First-principles data

Ba2TaO4 (I4/mmm), -1.6% uniaxial strain along [001]
functional: r2SCAN
strain averaged over the two transverse directions: 0.356 %

MnAgCuAl (#216), -2% (001) biaxial strain
functional: r2SCAN
mean atomic volume: 15 Å³ per atom

W2Sn2S5Se3 (#156)
functional: HSE06
density of electronic states g(E) within roughly 0.4 eV on either side of the Fermi level: 0.176 states/eV per atom

Pt4PdNi5 (#123)
functional: PBEsol
E_f: -0.1 eV atom⁻¹